Simulation summary

Crystal; Space group; System; Functional; Remark; Result; experimental value
Ta3Ag2; I4/mmm; -; MACE-MPA-0 (machine-learned potential); -; "shear modulus (Hill average) 38.66 GPa; Young's modulus (Hill average) 104.7 GPa; elastic constant C11 192.7 GPa; elastic constant C12 144.5 GPa; elastic constant C13 114.0 GPa; elastic constant C33 104.2 GPa"; -
MgCd3O4; Cmmm; Immm ordered phase; PBEsol; -; energy of formation -1.4 eV/atom; -
L21 FeCo2Ge; -; (001) in-plane biaxial strain of +1%; PBEsol; -; net moment 1.3 μB/atom; unstrained FeCo2Ge (L2_1, Fm-3m): saturation moment per atom 1.43 μB
Y2Co2In; Immm; -; PBEsol; -; volume 19 Å³/atom; -
C14H12N2Se4; P-1; -; N12; doubtful: it includes the strain energy of another functional's geometry; energy of formation 0.0 eV/atom; -
Hf4CN2; P-1; -; HISS; -; theoretical band gap 0.0 eV; -
Ag2SiTe3; Cc; -; mBJ; -; mean electron mass 0.17 m_e; -
USn; P4/mmm; -; optB88-vdW; -; "density of states within about 0.2 eV of the Fermi level 2.031 states/eV per atom; mean Fermi velocity 1.796 10⁵ m/s; spin polarisation near the Fermi level 50.45 %; largest spin moment on one atom 2.065 μB"; -
Tl2AgSb; Amm2; -; MS-PBEl; -; theoretical band gap 0.0 eV; -
BaTiS4; C2/c; -; PBEsol; doubtful; hole mass (harmonic mean over directions) 1.048 m_e; -
BaCuTeF; P4/nmm; same cell size and shape as BaCuSeF; PBEsol; doubtful; "mean electronic relative permittivity 7.944; long-wavelength refractive index (mean over directions) 2.818"; -
C4Cl4S3; P-1; -; r2SCAN+D3(BJ); -; "lattice constant a 7.524 Å; lattice constant b 7.873 Å; lattice constant c 8.577 Å; density 2.083 g/cm³; mean distance to the nearest neighbour 1.656 Å"; -
BaSrZrTiO6; F-43m; uniaxially strained by +4.5% along [001]; r²SCAN; -; "density 5.547 g/cm³; mean distance to the nearest neighbour 2.168 Å; shortest distance from Sr to its first shell of neighbours 2.847 Å; longest distance from Sr to its first shell of neighbours 2.927 Å; mean transverse strain -0.944 %"; -
FeTi2Ga2; P4/mbm; (001) in-plane biaxial strain of +3%; r²SCAN; -; theoretical band gap 0.0 eV; -
LaHfNO2; Pmma; pressure: 5 GPa; PBEsol; -; mean electron mass 0.50 m_e; -
Ta2Ir5Mn; Amm2; -; r²SCAN; -; energy of formation -0.7 eV/atom; -
Fe2IrRh3Pt3; Cm; under biaxial strain of +1.5% in the (010) plane, other dimensions fixed; PBEsol; not the ground state; net moment 0.7 μB/atom; -
Zr4CoSi4; C2/m; -; PET-OMat-S (machine-learned potential); -; "shear modulus (Hill average) 94.34 GPa; Young's modulus (Hill average) 232.3 GPa; Poisson's ratio (Hill average) 0.231; longitudinal speed of sound in a polycrystal 6.757 km/s; transverse speed of sound in a polycrystal 3.996 km/s; elastic Debye temperature 515.2 K"; -
InGaSTe; Ima2; pressure: 4.5 GPa; r²SCAN; -; volume 24 Å³/atom; -
Ni5B2; Cmmm; antiferromagnetic order between adjacent (100) planes; PBEsol; -; net moment 0.0 μB/atom; -
Hg3Zn2S5; R3m; -; optPBE-vdW; -; energy of formation -0.4 eV/atom; -
AgAlFBr3; P1; -; PET-MAD-S 1.6 (machine-learned potential); -; bulk modulus 7 GPa; -
MgCu2SiSSe3; P1; ordered P1 structure with 67% unlike-atom pairs; PBEsol; -; volume 21 Å³/atom; -
Nb3WSi2C6; P3m1; -; BEEF-vdW; -; density of states within about 0.4 eV of the Fermi level 0.457 states/eV per atom; -